Computed values

orthorhombic Sr$_6$CuZn (Amm2) by r²SCAN -> plasma frequency 1.99 eV, rms Fermi velocity 2.67 ×10⁵ m/s, resistivity times mean free path 36.8 ×10⁻¹⁶ Ω m², lowest plasma frequency 1.72 eV, highest plasma frequency 2.26 eV, resistivity times mean free path along best axis 28.3 ×10⁻¹⁶ Ω m²
cubic ZrIrPdGa (F$\bar{4}$3m) by r²SCAN -> plasma frequency 4.67 eV, rms Fermi velocity 5.23 ×10⁵ m/s, resistivity times mean free path 12.3 ×10⁻¹⁶ Ω m²
tetragonal Ba$_2$Pt$_3$AgGe$_4$ (P$\bar{4}$m2) by r²SCAN -> plasma frequency 4.14 eV, rms Fermi velocity 5.31 ×10⁵ m/s, resistivity times mean free path 16.0 ×10⁻¹⁶ Ω m², lowest plasma frequency 2.93 eV, highest plasma frequency 4.63 eV, resistivity times mean free path along best axis 12.6 ×10⁻¹⁶ Ω m²
tetragonal ScVSn (P4/nmm) by r²SCAN -> plasma frequency 2.39 eV, rms Fermi velocity 2.32 ×10⁵ m/s, resistivity times mean free path 20.9 ×10⁻¹⁶ Ω m²
orthorhombic BaAg$_3$ (Pmmn) by r²SCAN -> plasma frequency 4.10 eV, rms Fermi velocity 6.56 ×10⁵ m/s, resistivity times mean free path 21.1 ×10⁻¹⁶ Ω m², lowest plasma frequency 2.02 eV, highest plasma frequency 5.22 eV, resistivity times mean free path along best axis 14.5 ×10⁻¹⁶ Ω m²
hexagonal ScTiSnC (P6$_3$mc) by r²SCAN -> plasma frequency 3.61 eV, rms Fermi velocity 5.33 ×10⁵ m/s, resistivity times mean free path 20.5 ×10⁻¹⁶ Ω m², lowest plasma frequency 1.18 eV, highest plasma frequency 4.34 eV, resistivity times mean free path along best axis 14.3 ×10⁻¹⁶ Ω m²
Sr3La2N4 (C2/m) by r²SCAN -> plasma frequency 0.39 eV, rms Fermi velocity 1.34 ×10⁵ m/s, resistivity times mean free path 491 ×10⁻¹⁶ Ω m², lowest plasma frequency 0.25 eV, highest plasma frequency 0.53 eV, resistivity times mean free path along best axis 282 ×10⁻¹⁶ Ω m²
LaPdCuIn (R3m) by r²SCAN -> plasma frequency 4.79 eV, rms Fermi velocity 4.84 ×10⁵ m/s, resistivity times mean free path 12.4 ×10⁻¹⁶ Ω m², lowest plasma frequency 2.95 eV, highest plasma frequency 5.49 eV, resistivity times mean free path along best axis 10.3 ×10⁻¹⁶ Ω m²